Calculated properties

* reaction Ru(CH3NC(CH3)NCH2)(Me-amd)* → Ru(Me-amd)* + CH3NC(CH3)NCH2* on Ru(10-11), Me-amd: N,N'-dimethylacetamidinate: harmonic transition-state theory on optB88-vdW//rev-vdW-DF2 (remark: the same calculation in rev-vdW-DF2 missed its lab check on barriers; the barrier may be too low, as DFT didn't follow the whole path) log10 k_f(200 °C) in s⁻¹ 3.1, log10 k_f(300 °C) in s⁻¹ 5.1, log10 k_f(400 °C) in s⁻¹ 6.6, log10 of the site-normalized backward rate constant in s⁻¹ at unit coverages, 300 °C 2.9